First-principles data

## amorphous SiO2 with 4.1 OH per nm², band of the antisymmetric C-H stretch of CH3 bonded to N (4 modes per cell) at the reacting site after the step O-H* + O-Hf(NEtMe)3* → (O)2Hf(NEtMe)2* + HNEtMe (earlier: Hf(NEtMe)4 binds at O-H and loses NEtMe as HNEtMe), 1.5 nm² cell
r2SCAN+rVV10 results
remark: one small patch, and a learned potential made the glass; the product may have lower forms
average length of the stretching bonds: 1.098 Å
Cartesian force constant of the bonded pair projected onto the bond axis: 28.3 eV/Å²